First-principles data

According to the study of adsorption in HSE06 (starting from r²SCAN's structures), the (1 1 0) Al2GeTe surface (I-42d) has a DFT-HSE06 adsorption energy of atomic hydrogen of -0.08 eV.
According to r2SCAN, SrTi7Co16Ge8 (Fm-3m) has a maximum local magnetic moment of 1.17 Bohr magnetons, a saturation magnetization of 0.40 T, a Fermi-level spin polarization magnitude of 100 % and an energy advantage of parallel spin alignment over the best alternative arrangement of 23 meV per magnetic atom.
According to r2SCAN, Ca3Ag3GeP2 (P-62m) has a modulus of rigidity of 41 GPa and a tensile modulus of 104 GPa.
According to r2SCAN, the (11-20) Mn3SiC surface (R-3m) (remark: perhaps lowered by a distortion) has an E_surf of 1.62 J/m^2.
According to r2SCAN, MnAs2O6 (P-31m) has an enthalpy of formation of -1.53 eV/atom.
According to r2SCAN, Ca3Mg7Ag4 (C2/m) has an enthalpy of formation of -0.20 eV/atom.
At the r²SCAN+rVV10 level, TmTaO4 (P2/c) shows a theoretical density of 9.79 g/cm3 and a ΔE vs. competing phases of -75 meV/atom.
According to r²SCANh, Ca8In16O31Se (R3m) has a calculated band gap including spin-orbit coupling of 2.76 eV, a theoretical density of 5.65 g/cm3 and a ΔE vs. competing phases of 34 meV/atom.
At the HSE06 level, AgHg2InSe4 (I-4) shows a calculated VBM–CBM gap of 0.36 eV.
At the RPBE level, the (1 1 4) Fe3Co4Si surface (I4/mmm) shows a DFT-RPBE adsorption energy Ead of molecularly adsorbed H2O of -0.24 eV.
According to r2SCAN, a V(O)^0 center in Ag2BiO3 (Pnn2) (μ_O at the O-rich limit) has a formation energy of 0.82 eV.
At the r2SCAN level, TiNbAs (Pnma) shows an enthalpy of formation of -0.81 eV/atom.
At the r2SCAN level, a dilute In solute in Cr3Si4 (I4/mmm) shows a solution energy of In of 2.61 eV, an In solution enthalpy at saturation of 2.61 eV and a ΔV_rel(In) of 9.7 Å^3.
At the LDA level, Fe2Co5 (C2/m) (compare: elements) shows a LDA equilibrium volume of 10.40 Å³/atom, a LDA formation energy of 0.119 eV/atom and a maximum local magnetic moment (LDA) of 2.52 Bohr magnetons.
According to the study of adsorption in HSE06 (starting from r²SCAN's structures), the (01-12) surface of Ca3UO6 (R-3) has a DFT-HSE06 adsorption energy of atomic hydrogen of -0.98 eV.
According to HSE06, diopside (calcium magnesium disilicate) has a calculated VBM–CBM gap of 7.01 eV.
According to r2SCAN, Mg2ZnO3 (I4/mmm) has an enthalpy of formation of -2.51 eV/atom.
According to r²SCAN+rVV10, Sc2NiAl4Ge2 (I4/mmm) has a cell volume per atom of 16.7 Å³/atom.
According to r²SCAN+U, sarcopside-type iron(II) orthophosphate has an enthalpy of formation of -2.16 eV/atom.
According to G0W0@r²SCAN (with r²SCAN's spin-orbit coupling added), Sr3LaNb3O12 (R3) has a calculated smallest direct gap from G0W0 with spin-orbit coupling of 5.28 eV and a calculated G₀W₀+SOC gap difference Eg(direct) − Eg(fundamental) of 0.19 eV.
At the r²SCAN+rVV10 level, dihafnium nitride (Hf2N) (P-3m1) shows a total magnetic moment per atom of 0.00 Bohr magnetons per atom.
At the HSEsol level, AgZn2O(BO3) (P21/c) shows a calculated VBM–CBM gap of 2.61 eV.
According to HSE06, CuMnInSe3 (C2221) has a calculated lowest direct bandgap of 1.49 eV.
At the r²SCAN+U level, CeCrF6 (P312) shows a calculated VBM–CBM gap of 1.09 eV.
According to HSE06, CaCoOSe (P63mc) has a calculated lowest direct bandgap of 2.80 eV.
At the r2SCAN level, FeGaO4 (P21/c) shows an enthalpy of formation of -1.49 eV/atom.
According to r2SCAN, the (1 1 1) In5Se surface (C2/m) has an E_surf of 0.27 J/m^2.
At the r2SCAN level, La3Ga (Pm-3m) (remark: the magnetic order is undecided) shows a total magnetic moment per atom of 0.11 Bohr magnetons per atom.
At the r²SCAN+rVV10 level, CaNi2Ge2 (I4/mmm) shows a total magnetic moment per atom of 0.00 Bohr magnetons per atom.
At the r²SCAN+U level, a V(Mn)^0 center in Sr2MnNbO6 (I4/m) (μ_Mn at the Mn-rich limit) shows a formation energy of 5.37 eV.
According to r2SCAN, the (001) surface of ZrPd (Cmcm) has a WF of 3.93 eV.
According to the study of a defect (r²SCAN, against HSE06's band edges, with one trapped carrier's self-interaction removed), an Ag(i) center in SnSi2O6 (C2/c) has a defect formation energy at mid-gap under the most favorable growth conditions of 0.55 eV and an interstitial incorporation energy of silver from its elemental phase, with the Fermi level at the centre of the band gap of 0.55 eV.